Computed values

Crystal & Space group & System & Functional & Result \\
\hline
SnCuAg$_2$ & Pmn2$_1$ & - & DFT-r2SCAN & longest distance from Ag to its first shell of neighbours 3.013 Å \\
In$_2$Cu$_3$Ag$_3$ & Pmm2 & uniaxially strained by +2% along [100] & DFT-PBEsol & longest distance from Ag to its first shell of neighbours 3.171 Å; mean transverse strain -1.037 % \\